MnZnO$_{2}$ in I$\bar{4}$2d, #122 was studied in HSE06, where its computed band gap equals 2.14 eV. InPt$_{12}$Mg$_{3}$ in P4/mmm, #123 was studied in r²SCAN, where its NN Mg–Pt separation equals 2.77 Å, its minimum Pt–Pt interatomic distance equals 2.77 Å and its NN Pt–In separation equals 2.79 Å. Within r²SCAN, Ho$_{2}$O$_{2}$Se in P$\bar{3}$m1, #164 is found to have a ΔE$_{f}$ of -3.48 eV/atom. Zn$_{4}$HfSr in P6/mmm, #191 was studied in r²SCAN, where its volume-normalized absorption cross section of a small nanosphere in water (400–700 nm) equals 18 μm²/μm³ and its volume-normalized absorption cross section of a small nanosphere in water (700–1350 nm) equals 5.8 μm²/μm³. Zr$_{4}$GeP in P4/mcc, #124 was studied in r²SCAN, where its V/N equals 19.2 Å³/atom. CuCeKTe$_{4}$ in P4/nmm, #129 was studied in r2SCAN+rVV10, where its total magnetic moment per atom equals 0.13 μB per atom. NbSeS in R3m, #160 was studied in r2SCAN+rVV10, where its electric field gradient V$_{zz}$ at S equals -2.89 ×10²¹ V/m², its S quadrupolar asymmetry parameter η$_{Q}$ equals 0.11, its magnitude of the S quadrupole coupling constant equals 4.84 MHz and its highest nuclear quadrupole resonance frequency of sulfur equals 2.43 MHz. Within r²SCAN, Al$_{16}$Ni$_{3}$Y$_{4}$ in P4/mmm, #123 is found to have a volume-normalized absorption cross section of a small nanosphere in water (400–700 nm) of 11 μm²/μm³ and a volume-normalized absorption cross section of a small nanosphere in water (700–1350 nm) of 4.4 μm²/μm³. C$_{12}$H$_{18}$Br$_{2}$ in P2$_{1}$/c, #14 was studied in r2SCAN+rVV10, where its avg. Bader vol. (C) equals 8.4 Å^3, its avg. Bader vol. (H) equals 6.6 Å^3 and its avg. Bader vol. (Br) equals 34.1 Å^3. Cr$_{4}$NiCuSe$_{8}$ in F$\bar{4}$3m, #216 was studied in r²SCAN, where its μ$_{0M}$ equals 0.39 T and its electron spin polarisation at ε$_{F}$ equals 61 %. Within r²SCAN, Ta$_{2}$TiSi in Cmcm, #63 is found to have a real permittivity ε′ at 633 nm of 2.2 and an imaginary part of the dielectric constant at a wavelength of 633 nm of 24. Within r2SCAN+U, NiBaB$_{2}$O$_{5}$ in P1, #1 is found to have a stiffness matrix element C$_{45}$ of -8.1 GPa, a stiffness matrix element C$_{46}$ of -5.0 GPa and a stiffness matrix element C$_{56}$ of 8.3 GPa. ordered Zr$_{0.5}$Ti$_{0.5}$Ni$_{2}$ in F$\bar{4}$3m, #216 was studied in r²SCAN, where its volume-normalized absorption cross section of a small nanosphere in water (400–700 nm) equals 14 μm²/μm³ and its volume-normalized absorption cross section of a small nanosphere in water (700–1350 nm) equals 2.7 μm²/μm³. IrLa$_{2}$Ge$_{3}$ in Fmmm, #69 was studied in r²SCAN, where its unscreened Drude plasma frequency ħω_p equals 1.91 eV, its smallest eigenvalue of the unscreened plasma frequency tensor equals 1.81 eV, its energy of the lowest-lying plasmon equals 13.61 eV, its solar absorptance α$_{s}$ (opaque) equals 51 %, its luminous transmittance T$_{lum}$ for a 10 nm thin film equals 27 % and its spectral width of the hyperbolic regime equals 0.00 eV. Zn$_{3}$La$_{2}$Ba in P4/mmm, #123 was studied in r²SCAN, where its L* value equals 83, its redness (a*) equals -4, its CIE b* equals 1 and its CIELAB chroma C* equals 4. Within r²SCAN, Tb3FeAlS7 in P63 is found to have a molecular-field ordering temperature without the contribution of the 4f moments of 305 K, a paramagnetic Curie temperature θ$_{p}$ with 4f moments omitted of -310 K, an energy span of the magnon dispersion of 40 meV and a maximum magnon velocity v$_{max}$ of 19 km s⁻¹. Within r2SCAN+U+rVV10 shifted to the HSE06 gap, InMnSrBr$_{5}$ in C2/c, #15 is found to have a principal refractive index at 589 nm (axis inclined 4° to c) of 1.87, a refractive index at 589 nm nearly normal to the bc plane of 1.93 and a real part of the refractive index for E ∥ b at 589 nm of 1.94. SnPtSm in P$\bar{6}$2m, #189 was studied in r²SCAN, where its reflectance (λ = 450 nm) equals 46 %, its reflectance (λ = 550 nm) equals 52 %, its reflectance (λ = 633 nm) equals 51 % and its reflectance (λ = 650 nm) equals 53 %. Within r2SCAN+U+rVV10, AuFeBr$_{3}$Cl in P1, #1 is found to have an antiferromagnetic ordering temperature of 11 K, a mean-field estimate of the ordering temperature of 18 K, a paramagnetic Curie–Weiss temperature of -25 K, an energy span of the magnon dispersion of 2.3 meV, a maximum magnon velocity v$_{max}$ of 1.8 km s⁻¹ and a spin-wave velocity along the slowest direction of 0.25 km s⁻¹. Within r²SCAN, ordered Zr$_{1.5}$Ti$_{0.5}$CSe in P3m1, #156 is found to have a Zr 4d orbital occupancy per atom of 3.0, a zirconium 4d band centre (filled states only, Fermi level at zero) of -3.46 eV, a Ti 3d orbital occupancy per atom of 2.8, a titanium 3d band centre (filled states only, Fermi level at zero) of -2.74 eV, a C 2p orbital occupancy per atom of 3.3 and a carbon 2p band centre (filled states only, Fermi level at zero) of -3.47 eV. Within r2SCAN shifted to the HSE06 gap, KIn3O2F6 in P-3m1 is found to have an index of refraction at 589 nm for light polarized perpendicular to the c-axis of 1.53 and a refractive index along the c axis at 589 nm of 1.47. C20H24Cl2N8Ru in I4 was studied in r2SCAN+rVV10, where its shear modulus μ equals 3.6 GPa, its tensile modulus equals 9.9 GPa, its Poisson's ratio equals 0.36, its crystal density equals 1.67 g/cc, its modulus of hydrostatic compression equals 11.3 GPa and its universal elastic anisotropy (A$_{U}$) equals 3.4. CaLaCuGa in F-43m was studied in r²SCAN, where its electronic DOS at the Fermi energy equals 0.73 per eV per atom. Within r²SCAN, Sn$_{3}$Pd$_{4}$ScCa$_{2}$ in P$\bar{4}$m2, #115 is found to have a computed fundamental gap including spin–orbit effects of 0.00 eV.